Computed values

According to r²SCAN+rVV10, In2AuAlSb2P2 (P1) has a m_h* (harmonic average over directions) of 0.467 mₑ. According to GGA-PBEsol, AgSSeY (R-3m) has a conduction-band effective mass of 0.30 mₑ. According to TASK, CaIn2P2 (R-3m) has a calculated VBM–CBM gap of 1.26 eV. At the GGA-PBEsol level, ZrGeO4 (zirconium orthogermanate) (I4_1/amd) shows an average high-frequency dielectric constant of 4.541, an orientationally averaged refractive index in the long-wavelength limit of 2.131 and a linear birefringence (e-ray index minus o-ray index) of 0.112.